Simulation summary

According to r2SCAN+rVV10, the etch step (*Si)SiHCl2 → *SiH + SiCl2(g) (SiCl2 leaving) on hydrogen-terminated silicon (111) with one Si-H bond per top-layer atom (1.15 nm² surface cell) has a Si-H distance at the transition state (a bond that the reaction forms) of 1.84 Å, a silicon–hydrogen separation in the transition state for the bond that breaks of 1.65 angstrom, a scissile Si–Si bond length in the transition-state geometry of 2.36 angstrom and a lower bound on the magnitude of the TS imaginary frequency of 334 cm^-1.
According to r2SCAN+rVV10, the etch step (*N)2SiF2 + H(g) → (*N)SiHF2 + *N• (H• breaking the Si-N back bond, from the Si side; once the site has reacted with 1 HF; the site also has a dative bond to *NH2) on NH2/NH-terminated β-Si3N4(0001) (6.0 and 6.0 nm⁻², respectively) (1.50 nm² surface cell) has an interatomic Si-H distance in the activated complex (bond made by the reaction) of 1.53 angstrom, a silicon-nitrogen distance in the transition-state geometry, for the bond that breaks of 2.14 angstrom and a minimum possible magnitude of the TS imaginary frequency of 209 cm^-1.
At the r2SCAN+rVV10 level, the reaction C3H9Si* + H2 → C3H10Si + H* at a full inhibitor layer of (dimethylamino)trimethylsilane (bound by SiMe3(NMe2) + H* → SiC3H9* + C2H7N; 3.4 per nm²) on amorphous TiO2 with 4.1 OH per nm² (1.46 nm² cell) (remark: one patch of a glass that a learned potential made) shows a Si–H separation at the saddle point for the bond that forms of 1.83 angstrom, a H–O separation at the saddle point for the bond that forms of 1.71 angstrom, a H-H separation in the transition state, bond broken in the reaction of 0.79 angstrom, a Si–O separation at the saddle point for the bond that breaks of 2.46 angstrom and a TS imaginary frequency (lower bound) of 271 cm^-1.